First-principles data

- Cu3SbTe4 (I-42m): PBEsol elastic modulus C33 73.29 GPa, elastic modulus C44 24.96 GPa, ν (Hill average) 0.355, longitudinal sound speed in the polycrystalline material 3.617 km/s, S-wave velocity of the polycrystalline material 1.715 km/s, θ_D from the mean sound velocity 191.1 K
- Zr4SnC2Se (P-6m2, No. 187): PBEsol elastic modulus C33 279.4 GPa, elastic modulus C44 116.3 GPa, ν (Hill average) 0.226, longitudinal sound speed in the polycrystalline material 6.237 km/s, S-wave velocity of the polycrystalline material 3.711 km/s, θ_D from the mean sound velocity 477.6 K
- BaCdOS (P6_3mc, No. 186): PBEsol elastic modulus C33 64.53 GPa, elastic modulus C44 24.44 GPa, ν (Hill average) 0.328, longitudinal sound speed in the polycrystalline material 4.010 km/s, S-wave velocity of the polycrystalline material 2.030 km/s, θ_D from the mean sound velocity 237.9 K
- Zr4GaPN2 (P-6m2, No. 187): PBEsol elastic modulus C33 295.8 GPa, elastic modulus C44 131.2 GPa, ν (Hill average) 0.241, longitudinal sound speed in the polycrystalline material 6.823 km/s, S-wave velocity of the polycrystalline material 3.987 km/s, θ_D from the mean sound velocity 530.3 K
- La5YAg4 (P4/mmm): PBEsol elastic modulus C33 55.53 GPa, elastic modulus C44 24.47 GPa, ν (Hill average) 0.358, longitudinal sound speed in the polycrystalline material 3.109 km/s, S-wave velocity of the polycrystalline material 1.463 km/s, θ_D from the mean sound velocity 161.8 K
- MgRh4In3 (I4/mmm, No. 139): HSE06 elastic modulus C33 261.1 GPa, elastic modulus C44 95.36 GPa, ν (Hill average) 0.276
- YHfSb (P4/nmm, No. 129): PBEsol elastic modulus C33 172.8 GPa, elastic modulus C44 46.42 GPa, ν (Hill average) 0.294, longitudinal sound speed in the polycrystalline material 4.143 km/s, S-wave velocity of the polycrystalline material 2.237 km/s, θ_D from the mean sound velocity 257.0 K
- YSc2ZrSb2 (I4mm, No. 107): PBEsol elastic modulus C33 165.7 GPa, elastic modulus C44 44.39 GPa, ν (Hill average) 0.273, longitudinal sound speed in the polycrystalline material 4.904 km/s, S-wave velocity of the polycrystalline material 2.740 km/s, θ_D from the mean sound velocity 318.5 K
- Ca4Au2Ge (R-3m): PBEsol elastic modulus C33 69.65 GPa, elastic modulus C44 26.35 GPa, ν (Hill average) 0.268, longitudinal sound speed in the polycrystalline material 3.595 km/s, S-wave velocity of the polycrystalline material 2.024 km/s, θ_D from the mean sound velocity 226.8 K
- Sc5Sb3S (P6_3/mcm, No. 193): PBEsol elastic modulus C33 140.1 GPa, elastic modulus C44 50.82 GPa, ν (Hill average) 0.235
- LaAg2Sn (P6_3/mmc, No. 194): PBEsol elastic modulus C33 102.8 GPa, elastic modulus C44 21.22 GPa, ν (Hill average) 0.385, longitudinal sound speed in the polycrystalline material 3.526 km/s, S-wave velocity of the polycrystalline material 1.524 km/s, θ_D from the mean sound velocity 179.7 K
- V3CoNi2Si3 (P3m1, No. 156): PBEsol elastic modulus C33 290.4 GPa, elastic modulus C44 49.31 GPa, ν (Hill average) 0.372, longitudinal sound speed in the polycrystalline material 6.598 km/s, S-wave velocity of the polycrystalline material 2.974 km/s, θ_D from the mean sound velocity 421.9 K
- Ru2ZnAl3 (P4/mmm, No. 123): PBEsol elastic modulus C33 276.2 GPa, elastic modulus C44 107.9 GPa, ν (Hill average) 0.262, longitudinal sound speed in the polycrystalline material 6.466 km/s, S-wave velocity of the polycrystalline material 3.673 km/s, θ_D from the mean sound velocity 509.6 K
- SrScSn (P4/nmm, No. 129): PBEsol elastic modulus C33 57.22 GPa, elastic modulus C44 20.05 GPa, ν (Hill average) 0.280, longitudinal sound speed in the polycrystalline material 3.872 km/s, S-wave velocity of the polycrystalline material 2.142 km/s, θ_D from the mean sound velocity 227.4 K
- Zr4Zn3Al (P4/mmm): PBEsol elastic modulus C33 140.0 GPa, elastic modulus C44 86.13 GPa, ν (Hill average) 0.326, longitudinal sound speed in the polycrystalline material 5.016 km/s, S-wave velocity of the polycrystalline material 2.552 km/s, θ_D from the mean sound velocity 324.8 K
- HfNi3Ge2 (P63/mmc): PBEsol elastic modulus C33 266.9 GPa, elastic modulus C44 65.58 GPa, ν (Hill average) 0.330, longitudinal sound speed in the polycrystalline material 5.155 km/s, S-wave velocity of the polycrystalline material 2.596 km/s, θ_D from the mean sound velocity 367.0 K
- HfZr2NbN4 (P4/mmm, No. 123): PBEsol elastic modulus C33 604.0 GPa, elastic modulus C44 115.2 GPa, ν (Hill average) 0.260, longitudinal sound speed in the polycrystalline material 7.335 km/s, S-wave velocity of the polycrystalline material 4.177 km/s, θ_D from the mean sound velocity 614.5 K
- Y4SiGeS2 (I-4m2, No. 119): PBEsol elastic modulus C33 199.9 GPa, elastic modulus C44 34.26 GPa, ν (Hill average) 0.237, longitudinal sound speed in the polycrystalline material 5.616 km/s, S-wave velocity of the polycrystalline material 3.296 km/s, θ_D from the mean sound velocity 386.2 K
- AuAg4 (I4/m, No. 87): PBEsol elastic modulus C33 153.5 GPa, elastic modulus C44 51.16 GPa, ν (Hill average) 0.378, longitudinal sound speed in the polycrystalline material 3.738 km/s, S-wave velocity of the polycrystalline material 1.656 km/s, θ_D from the mean sound velocity 217.7 K
- RhPtNi2Ge2 (P4mm, No. 99): PBEsol elastic modulus C33 346.5 GPa, elastic modulus C44 54.47 GPa, ν (Hill average) 0.374
- Ti2NiSi2 (P4/mbm, No. 127): HSE06 elastic modulus C33 261.8 GPa, elastic modulus C44 139.5 GPa, ν (Hill average) 0.235, longitudinal sound speed in the polycrystalline material 7.992 km/s, S-wave velocity of the polycrystalline material 4.701 km/s, θ_D from the mean sound velocity 649.6 K
- La2Ru2SnSi (P4mm): PBEsol elastic modulus C33 99.88 GPa, elastic modulus C44 15.49 GPa, ν (Hill average) 0.307, longitudinal sound speed in the polycrystalline material 3.984 km/s, S-wave velocity of the polycrystalline material 2.101 km/s, θ_D from the mean sound velocity 247.7 K
- Sc3RhNi2 (P4/mmm, No. 123): PBEsol elastic modulus C33 190.2 GPa, elastic modulus C44 56.32 GPa, ν (Hill average) 0.320, longitudinal sound speed in the polycrystalline material 5.621 km/s, S-wave velocity of the polycrystalline material 2.889 km/s, θ_D from the mean sound velocity 385.9 K
- Sc4SiSe3 (I4/mmm, No. 139): PBEsol elastic modulus C33 192.4 GPa, elastic modulus C44 38.13 GPa, ν (Hill average) 0.242, longitudinal sound speed in the polycrystalline material 5.871 km/s, S-wave velocity of the polycrystalline material 3.427 km/s, θ_D from the mean sound velocity 419.2 K
- θ-tantalum(III) nitride: HSE06 elastic modulus C33 913.3 GPa, elastic modulus C44 264.0 GPa, ν (Hill average) 0.203, longitudinal sound speed in the polycrystalline material 6.994 km/s, S-wave velocity of the polycrystalline material 4.269 km/s, θ_D from the mean sound velocity 637.6 K
- V4WRu (P4/mmm, No. 123): PBEsol elastic modulus C33 420.7 GPa, elastic modulus C44 74.60 GPa, ν (Hill average) 0.334, longitudinal sound speed in the polycrystalline material 6.055 km/s, S-wave velocity of the polycrystalline material 3.024 km/s, θ_D from the mean sound velocity 425.7 K
- Sc2AlN (P63/mmc): PBEsol elastic modulus C33 230.0 GPa, elastic modulus C44 74.76 GPa, ν (Hill average) 0.215
- SrSiV2O8 (P-3, No. 147): LDA+U elastic modulus C33 130.7 GPa, elastic modulus C44 56.75 GPa, ν (Hill average) 0.149, longitudinal sound speed in the polycrystalline material 5.070 km/s, S-wave velocity of the polycrystalline material 3.256 km/s, θ_D from the mean sound velocity 463.4 K
- Ta6Al7 (R-3m): PBEsol elastic modulus C33 316.4 GPa, elastic modulus C44 85.32 GPa, ν (Hill average) 0.254, longitudinal sound speed in the polycrystalline material 5.415 km/s, S-wave velocity of the polycrystalline material 3.111 km/s, θ_D from the mean sound velocity 409.1 K
- Nb2W2CN3 (P3m1): PBEsol elastic modulus C33 791.5 GPa, elastic modulus C44 208.8 GPa, ν (Hill average) 0.243
- Ti3WCu2 (P4/mmm, No. 123): PBEsol elastic modulus C33 174.8 GPa, elastic modulus C44 71.12 GPa, ν (Hill average) 0.354
- Ni2AuSn2 (P3m1): PBEsol elastic modulus C33 237.6 GPa, elastic modulus C44 39.31 GPa, ν (Hill average) 0.357, longitudinal sound speed in the polycrystalline material 4.175 km/s, S-wave velocity of the polycrystalline material 1.970 km/s, θ_D from the mean sound velocity 258.4 K